Computed values

r2SCAN+rVV10 predicts that Hf0.5Zr0.5O2:(Ga,Ta) in the polar Pca2₁ phase, on 3.12% and 3.12% of cation sites respectively (stress-free, single Hf15Zr15GaTaO64 special quasirandom structure, collective polarization reversal through the Pbcm intermediate with oxygen crossing the cation planes) has a mean anion displacement relative to the cations of 0.715 angstrom and a path-averaged dynamical charge of the anion of -2.03 e.